LDA run on TiNbMo2 (Pm) finished: DOS within ~0.2 eV of EF = 1.001 states/eV per atom, mean Fermi speed = 4.189 10⁵ m/s
r2SCAN run on CaNiCN (P4/nmm, No. 129) finished: formation energy per atom = -0.6 eV atom⁻¹
MGGAC run on BaSr2CaTe4 (barium strontium calcium telluride) (P2/m, No. 10) (remark: doubtful) finished: average electron effective mass = 0.38 m₀
HSEsol run on BaAgAl intermetallic (P4/nmm, No. 129), on the lattice of BaAgSn finished: DOS within ~0.2 eV of EF = 0.826 states/eV per atom
r²SCAN+rVV10 run on TaZnGa2 intermetallic (P4/mmm, No. 123) finished: volume = 15 Å³/atom
evGW0@PBEsol run on Cs2Au2ZnHgTe4 (C222, No. 21) finished: theoretical VBM–CBM gap = 1.9 eV
PBEsol run on KLaTi2O6 (potassium lanthanum titanium oxide) (C2/m, No. 12), -2% uniaxial strain along [010] finished: theoretical VBM–CBM gap = 3.5 eV
HSE06 run on CaNiSi2 (R-3m) finished: DOS within ~0.2 eV of EF = 0.231 states/eV per atom, mean Fermi speed = 8.459 10⁵ m/s, polycrystalline shear modulus in the Voigt-Reuss-Hill approximation = 51.86 GPa, Hill Young's modulus EH = 130.4 GPa, C11 = 212.3 GPa, C12 = 82.67 GPa
PBEsol run on Cr2Pt4NiPd (I4/mmm) finished: DOS within ~0.4 eV of EF = 1.145 states/eV per atom, spin polarisation near the Fermi level = 60.96 %, polycrystalline shear modulus in the Voigt-Reuss-Hill approximation = 112.7 GPa, Hill Young's modulus EH = 292.6 GPa, max. Γ phonon freq. (computed cell) = 258.6 cm-1, largest local magnetic moment (spin contribution) = 2.625 Bohr magnetons
PET-OMat-S (machine-learned potential) run on Sc2NiAl (Pmm2) finished: bulk modulus B0 = 77 GPa
PBEsol run on PbGeSeTe (R3m) finished: orientationally averaged effective hole mass (harmonic average) = 0.118 m₀, polycrystalline shear modulus in the Voigt-Reuss-Hill approximation = 27.20 GPa, Hill Young's modulus EH = 67.49 GPa, C11 = 89.34 GPa, C12 = 21.76 GPa
MGGAC run on RbCdAs (rubidium cadmium arsenide) (P4/nmm, No. 129) finished: average electron effective mass = 0.17 m₀